DFT results

Within SevenNet-0 (machine-learned potential), YFe3 (R-3m) is found to have a volume of 15 Å³/atom. Within GGA-PBE, a platinum atom occupying an iridium lattice site (PtIr) in LiIr (P-6m2) (on 1 of 18 sublattice sites) (remark: doubtful: it includes the strain energy of another functional's geometry) is found to have a substitution energy of -0.6 eV. The (11-20) facet of Hf2Zr2C3N (R-3m) (8.2 Å thick film) was studied in LDA (remark: doubtful: it includes the strain energy of another functional's geometry), where its surface energy equals 3.8 J/m2. A titanium atom occupying an yttrium lattice site (TiY) in β-Y2Si2O7 (C2/m) (on 1 of 8 sublattice sites) was studied in r²SCAN, where its substitution energy equals 2.8 eV. Ta3Hf2C5 (I4/mmm) was studied in LAK, where its density of states within about 0.4 eV of the Fermi level equals 0.252 states/eV per atom. Within PBE+rVV10L, a neutral scandium interstitial (Sc_i) in InScO3 (P6_3/mmc) (cell size N_atoms = 30) (remark: doubtful) is found to have a net spin moment of the cell of 0.472 μB and a largest spin moment on one atom of 0.075 μB. The (100) surface of W2MoSi6 (C2/m) (5.9 Å film) was studied in GGA-PBE, where its work function equals 4.9 eV. The (100) surface of Ga2NP (Pmn21) (5.2 Å film) was studied in GGA-PBEsol, where its surface energy equals 0.8 J/m2. Within r²SCAN, Ta2NbGe6 (C222) is found to have a density of states within about 0.2 eV of the Fermi level of 0.369 states/eV per atom. RhNiAl2 (P4/mmm) was studied in PET-OMat-S (machine-learned potential), where its elastic constant C44 equals 111.0 GPa, its Poisson's ratio (Hill average) equals 0.313, its longitudinal speed of sound in a polycrystal equals 6.223 km/s, its transverse speed of sound in a polycrystal equals 3.245 km/s and its elastic Debye temperature equals 461.9 K. PbGeAs2 (Cm) was studied in MACE-MPA-0+D3(BJ) (machine-learned potential), where its energy of formation equals 0.1 eV/atom. Within PW91, the (10-11) facet of Li2SnN2 (P-3m1) (10.1 Å thick film) is found to have a surface energy of 0.8 J/m2. Within LDA, the (110) facet of L10 PtZn (12.2 Å thick film) is found to have a work function of 4.8 eV. Within GGA-PBE, a neutral missing oxygen atom (VO) (3-fold site) in a sheet of PdSeO3 (cell size N_atoms = 20) (remark: doubtful) is found to have an ionization energy of 5.7 eV. Within GGA-PBEsol, the (100) facet of Ti4MoN5 (C2/m) (8.6 Å thick film) is found to have a density of states within about 0.2 eV of the Fermi level of 0.474 states/eV per atom. Within PBE+D3, S substituting for Se (site 2 of 3) in CdZn3Se3Te (Pmm2) (1 in 12) is found to have a calculated widest gap near the Fermi level of 0.696 eV and a calculated gap between filled and empty levels of 0.696 eV.